We ran r2SCAN+U on VLuF7 (P21/m) and found that its Bader volume averaged over Lu sites is 11.5 Å3, its Bader volume averaged over V sites is 6.5 Å3 and its Bader volume averaged over F sites is 14.5 Å3.

When Al15Mg2Ca2 (R-3m) is calculated with r2SCAN meta-GGA, the Bader volume averaged over Ca sites is 14.9 Å3, the Bader volume averaged over Mg sites is 6.6 Å3 and the Bader volume averaged over Al sites is 20.9 Å3.

We ran r2SCAN+rVV10 on Hg2KRbBr6 (R3) and found that its Bader volume averaged over Rb sites is 29.8 Å3, its Bader volume averaged over K sites is 24.1 Å3, its Bader volume averaged over Hg sites is 20.9 Å3 and its Bader volume averaged over Br sites is 38.1 Å3.

We ran r2SCAN meta-GGA on Pd7Sr3B2 (R-3m) and found that its Bader volume averaged over Sr sites is 17.9 Å3, its Bader volume averaged over Pd sites is 20.3 Å3 and its Bader volume averaged over B sites is 7.6 Å3.